DFT results

## Mg and Sn co-doped wurtzite AlN (25% and 25% of cation sites, respectively), zero pressure, one Al24Mg12Sn12N48 SQS
HSE results
open-circuit LA velocity along c, v_L^D: 8.37 km s⁻¹

## α-cristobalite SiO2(101) surface with a single-silanol density of 4.9 nm⁻², reaction O-H* + Si(nPr)Cl3 → O-Si(nPr)Cl2* + HCl (first ligand exchange), lateral cell area of 1.63 nm²
r2SCAN+rVV10 results
remark: this method missed its lab check on barriers; a higher saddle may lie on the way
forward reaction barrier from the adsorbed state: 0.80 eV
E_TS relative to separated reactants: 0.19 eV
reverse barrier from the adsorbed products: 1.17 eV
overall barrier height, largest energy difference between any state and a later, higher one, counting desorption: 0.80 eV

## As2Se3 (space group C2/m), Sb on Se's site, on the 4i site with 3 As neighbours at a mean 2.58 Å
DD-RSH-CAM results
remark: this charge state isn't settled
shortest Sb–As bond length, q = -1: 2.71 Å
Δr(Sb) from the lattice site, q = -1: 0.35 Å

## H-terminated Si(100)-(2×1), one H per surface dimer atom, reaction PCl3 → PCl2* + Cl* (opening one of the surface's Si-Si bonds), A = 1.18 nm², P = 10 Pa
transition-state theory on ωB97M-V//r2SCAN+rVV10 results
remark: r2SCAN+rVV10 missed its lab check on sticking probabilities; with estimated vibrations
log10 of net reaction events per site per second at 150 °C, disregarding competing reactions: -17.3
log10 of net reaction events per site per second at 250 °C, disregarding competing reactions: -14.1
log10 of net reaction events per site per second at 350 °C, disregarding competing reactions: -11.8
log10 of net reaction events per site per second at 450 °C, disregarding competing reactions: -10.2

## amorphous In-Zn oxide (In:Zn = 1:1), Zn atom (bonded to 5 O; 3.56 Å from the defect) at an O vacancy holding one H (charge +1; as H on metal; the missing O was bonded to 3 In and 1 Zn; nearest metals In at 2.0 Å, In at 2.3 Å, In at 2.5 Å, Zn at 2.6 Å and Zn at 2.6 Å)
LAK on r2SCAN geometries results
remark: such values missed their lab check; a learned potential made the glass; the sign means little, as η is near 1
C_Q(⁶⁷Zn): -11.0 MHz

## gas-phase dissociative ionization e⁻ + SiMe(NMe2)2 → Si(NMe2)2⁺ + CH3 + 2 e⁻
PBE0-D3(BJ)//ωB97X-D3(BJ) results
remark: not checked against measurements
thermochemical threshold at 0 K: 9.20 eV

## loss of a neutral Rh atom on electron ionization of gaseous Rh(CO) to leave CO⁺ and 2 free electrons
CCSD(T)//ωB97X-D3(BJ) results
remark: not checked against measurements; a ground state's spin is unsure; an atom's spin-orbit lowering may be too small
thermochemical threshold at 0 K: 16.14 eV

## indium at the Σ9 (221)[1-10] symmetric tilt grain boundary in bcc molybdenum, 1 solute atom per 0.89 nm²
GGA-PBEsol results
remark: the same calculation in r2SCAN missed its lab check
energy change on moving the solute from a substitutional site in bulk Mo to the most stable segregation site: -1.21 eV

## hcp Ru(0001) / Si-terminated fluorite CoSi2(111) junction, bottom-up, matched 16:9 in-plane cells, ≤ 2.1% lattice strain, aligned close-packed directions
r2SCAN + Landauer transport results
remark: this method missed its lab check on sharp joins of pure metals; an idealized interface
specific resistance (resistance × area): 1.51 fΩ m²
R̄ (incident from bottom Ru): 75.1 %
mean electron reflection probability for incidence from the upper CoSi2: 50.5 %
Landauer–Büttiker conductance per unit area: 0.4152 ×10¹⁵ S/m²

## gas-phase reaction HfCl4 + SiH3NHSiH3 → Hf(N(SiH3)2)Cl3 + HCl, second reactant: a molecular model of an imide bridge; surface modeled: silicon nitride
transition-state theory with Eckart tunneling on CCSD(T)//ωB97X-D3(BJ) results
remark: not checked against measurements; another of the model's groups binds in the highest saddle, which may lie too low; its basis overbinds saddles with such heavy atoms, so the barrier is probably too low
log10 of the bimolecular rate constant in cm³/(molecule·s) at 100 °C (high-pressure limit): -23.5
log10 of the bimolecular rate constant in cm³/(molecule·s) at 200 °C (high-pressure limit): -21.7
log10 of the bimolecular rate constant in cm³/(molecule·s) at 300 °C (high-pressure limit): -20.5
log10 of the bimolecular rate constant in cm³/(molecule·s) at 400 °C (high-pressure limit): -19.6

## wurtzite Al0.67Sc0.33N containing 16.7 at.% boron relative to total cations, (0001) film under 0% biaxial strain, one quasirandom Al24Sc16B8N48 supercell, lowest of the unconstrained polarization-reversal paths found, 48 f.u. reversed
HSE06 on r2SCAN+rVV10 geometries results
calculated band gap (at the transition state): 3.28 eV

## 2H-WSe2 (space group P63/mmc, hexagonal), substitutional C impurity at the W site (C_W)
r2SCAN+rVV10 results
carbon Bader net charge at a total defect charge of +1: -0.80 e
carbon Bader net charge at a total defect charge of -1: -0.78 e
carbon Bader net charge at a total defect charge of -2: -0.77 e

## amorphous HfF4, reaction HfBr3* + F* + SiBr4(g) → HfBr4* + SiFBr3(g) at a top Hf atom (originally bonded to 6 F), A = 1.39 nm² per surface cell
r2SCAN+rVV10 results
remark: not checked against measurements; a state may be metastable; one site of one small amorphous model
ΔE_rxn for the ligand-uptake step: 0.36 eV

## bare RuAl(110), surface Al atom (bonded to 6 Ru and 3 Al, and to F of the adsorbate; level with the adsorbate-free surface's top heavy atom) beside reacted HF (split into F (on Al and Ru) and H (on Ru)), coverage 1.00 per nm²
r2SCAN ΔSCF on r2SCAN+rVV10 geometries results
remark: its lab check passed, but had no case like this; other products may be lower
ΔE_B(Al 2p3/2) relative to the substrate line: 1.02 eV
initial-state contribution to the substrate-referenced aluminum 2p3/2 binding-energy shift: 0.88 eV
core-hole screening contribution to the Al 2p3/2 BE shift relative to the substrate signal: 0.14 eV

## oxygen vacancy near the a-HfO2/a-Al2O3 interface, 0.5 Å from interface 2 in a-HfO2, coordinated by 1 Al and 3 Hf, E_F at the a-HfO2 VBM, chemical potential referenced to O2 molecules
HSE results
remark: one site in one model; not converged with the cell's size; a lower structure may be missing; not checked against measurements
E_form(q = +2): -1.75 eV

## SiGe (F-43m) at a substitutional Al doping level of 3.7×10²⁰ cm⁻³ (Si-site dopant fraction x = 1.56%), long-range-ordered alloy, regularly spaced neutral dopants, constrained to the pristine r2SCAN cell, no SO coupling
r²SCAN results
remark: not checked against measurements
impurity scattering potential for holes (rms matrix element times cell volume) at q = 0.49 Å⁻¹ and 0.26 eV from the valence band edge: 49 eV Å³

## Si(001)-(2×1) with spectator H adatoms and a single Sn atom buried directly below the reaction site, reaction SiHCl3(g) → SiHCl2* + Cl* (dissociative adsorption) at the two atoms of one dimer (bare Si and bare Si), lateral cell area of 2.36 nm²
transition-state theory on HSE06-D3(BJ)//r2SCAN+rVV10 results
remark: r2SCAN+rVV10 missed its lab check on barriers
base-10 logarithm of the per-site rate (s⁻¹, per free site) of barrier crossing from the gas at 1 Torr and 400 °C: 3.5
base-10 logarithm of the per-site rate (s⁻¹, per free site) of barrier crossing from the gas at 1 Torr and 600 °C: 3.0
base-10 logarithm of the per-site rate (s⁻¹, per free site) of barrier crossing from the gas at 1 Torr and 800 °C: 2.8
base-10 logarithm of the per-site rate (s⁻¹, per free site) of barrier crossing from the gas at 1 Torr and 1000 °C: 2.6
log10[k(400 °C)/s⁻¹], starting from the adsorbed state: 10.7
log10[k(600 °C)/s⁻¹], starting from the adsorbed state: 10.9

## vacancy-compensated Sb-doped Hf0.5Zr0.5O2 in the antipolar Pbca structure, 18.8% Sb on cation sites, 4.69% V_O on O sites, zero pressure, one Hf13Zr13Sb6O61 SQS
r2SCAN+rVV10 results
remark: not checked against measurements; the antipolar phase is strongly distorted
pseudocubic short-axis length: 5.052 Å
intermediate axis length of the pseudocubic unit cell: 5.120 Å
longest pseudocubic lattice constant: 5.306 Å

## single Ru adatom at a square-microfacet (A-type) step on Ru(0001) with Mg occupying every third site along its edge
r2SCAN+rVV10 results
remark: this method missed its lab check on metal adatoms; the adatom is metastable, as it's lower once it enters or rearranges the surface; the slab's magnetism may be an artefact; the added element's arrangement is assumed
atomic adsorption energy at the ascending step edge, relative to the free atom (negative if bound): -6.386 eV

## gas-phase dissociative ionization e⁻ + GaMe2(OPh) → GaMe2⁺ + OPh + 2 e⁻
B2GP-PLYP-D3(BJ)//ωB97X-D3(BJ) results
remark: not checked against measurements; spin-contaminated
thermochemical threshold at 0 K: 9.60 eV

## wurtzite ZnO (space group P63mc), Be on Zn's site, neutral, 1e20 defects/cm³
r2SCAN + T-matrix and Boltzmann transport results
remark: this method missed its lab check; the longest shear waves are probably too slow
mean phonon-defect scattering rate τ⁻¹ at 0.5 THz from the mass perturbation V_M alone: 0.0089 ns⁻¹
mean phonon-defect scattering rate τ⁻¹ at 1 THz from the mass perturbation V_M alone: 0.12 ns⁻¹

## gas-phase reaction Al(EtCp)(CH3)2 → Al(cyclo[C(CH2CH2)CHCHCHCH])(CH3) + CH4
ωB97M-V//PBE0-D3(BJ) in PySCF results
remark: not checked against measurements
ΔH_r(T = 298 K): 61.0 kJ mol⁻¹

## GaAs (space group F-43m, cubic), Frank partial of interstitial type, Burgers vector 1/3⟨111⟩, line along ⟨110⟩, fault plane (111), core structure: 5/7 ring, with every atom fourfold, dipole array with cores 20 Å apart
r²SCAN results
remark: not checked against measurements; the cell has little or no gap, so it may not be converged
min. bond angle (As core): 83 degrees
largest bond angle in the As core: 136 degrees

## t-BaTiO3 with V_Ba at the 180° DW on (100), under SrTiO3 epitaxial constraint on a and b, charge state -2, defect at (0, 0, 0) in paraelectric-cell coordinates, wall area per defect 65 Å², wall advancing as a flat plane
r2SCAN+rVV10 results
remark: not checked against measurements
pristine-wall migration barrier for the same area of wall: 0.296 eV